At the HSE06@PBE level, Li₂TaNbO₆ (C2, monoclinic) shows a calculated band gap of 5.78 eV.
According to PBEsol+SOC, HfNbCN (R3m, rhombohedral) has a density of states within about 0.2 eV of the Fermi level of 0.321 states/eV per atom and a mean Fermi velocity of 6.961 10⁵ m/s.
According to PBEsol, ordered GaP₀.₅As₀.₅ (Pm, monoclinic) has a lowest optical phonon at the zone centre (negative if imaginary) of 57.92 cm⁻¹.
According to LDA, Mn₃Fe₃Ni₂ (P4mm, tetragonal) (remark: doubtful: it includes the strain energy of another functional's geometry) has a formation energy of 0.02 eV per atom.
According to PBEsol, Hf₂TiSiO₈ (I-4m2, tetragonal) (+1.2% uniaxial strain along [110]) (remark: doubtful) has a shortest distance from Hf to its first shell of neighbours of 2.067 Å.
According to PBEsol, VHf (Pm-3m) (remark: not the ground state) has a net magnetic moment of 0.96 μB per atom.
According to PBEsol, Mg₂LiSc₃In₂ (P-4m2, tetragonal) has a volume of 21.3 Å³ per atom.
According to PBE, Pb₃Hf₂TiO₉ (P4/mmm, tetragonal) (remark: doubtful) has a hole mass (harmonic mean over directions) of 0.475 m_e.
According to PBE+D3(BJ), NbW₂TaSe₈ (P3m1, trigonal) has a density of states within about 0.4 eV of the Fermi level of 0.370 states/eV per atom.
According to MACE-MPA-0+D3(BJ) (machine-learned potential), HfZrTi₂Se₈ (Pmm2, orthorhombic) has a formation energy of -1.09 eV per atom.
According to LDA, Sn₃Ge₅Se₇Te (Pm, monoclinic) has a mean electron effective mass of 0.19 electron masses.
At the LDA level, a nanosheet of vanadium disulfide (VS₂) (-3% uniaxial strain in its plane, at right angles to a shortest lattice vector) shows a density of states within about 0.2 eV of the Fermi level of 0.809 states/eV per atom, a spin polarisation near the Fermi level of -7.97 % and a largest spin moment on one atom of 0.426 μB.